DFT results

Ge4SeS3 in P-1, B on Ge's site, an ordered alloy, on the 2i site with 2 S + 1 Se neighbours at a mean 2.47 Å by DD-RSH-CAM → shortest B–S bond length, q = +1 1.80 Å, off-center distance of the B dopant, charge state +1 1.14 Å, shortest B–S bond length, q = -1 1.88 Å, off-center distance of the B dopant, charge state -1 1.57 Å